Calculated properties

formula & space group & system & functional & remark & result \\
\hline
CaAg$_3$Ga$_2$ & Cmmm & -1% biaxial strain in the (001) plane & PBEsol & without LO-TO splitting & ω$_{max}$(Γ) 242 cm-1 \\
VNi5 & Cmmm & - & HISS & - & density of states N(E) averaged over approximately E$_F$ ± 0.2 eV 0.480 states/eV per atom \\
CaS2 & I4/mcm & - & rSCAN & - & electron band mass 0.55 m_e \\
Cu$_3$AgCl$_4$ & I$\bar{4}$2m & -1.6% biaxial strain in the (001) plane & evGW@r²SCAN & - & theoretical minimum direct energy gap 2.177 eV \\